compound, symmetry, theory, result
Mg2IrSi2, P4/mbm, r2SCAN, ΔEf -0.51 eV atom⁻¹
potassium manganese chloride KMn2Cl6, C2/m, r2SCAN+U+rVV10 shifted to the HSE06 gap, computed excess of the optical onset over the energy gap 0.09 eV; lowest photon energy with direct absorption coefficient α_dir ≥ 10 μm⁻¹ 0.71 eV; optical absorption coefficient for vertical transitions at a wavelength of 589 nm 11 per μm; maximum theoretical PV efficiency for a 0.5-micrometer-thick absorber (direct absorption only) 13.8 %
aluminum titanium tungsten oxide AlTiW2O8, P-1, r2SCAN+U, hole mass 5° off the a-axis 5.5 m_0; mh* (19° from b*) 36 m_0; hole effective mass at 20° from the c axis 39 m_0
indium chromium oxide In3CrO6, R-3, r2SCAN+U, band gap pressure coefficient 14.6 meV/GPa; computed volumetric deformation potential of the energy gap -2.61 eV; computed slope of the minimum direct gap vs. ln(V/V0) -2.58 eV; d ln μ/d ln V of the magnetic moment μ 0.19; inverse volume compressibility 179 GPa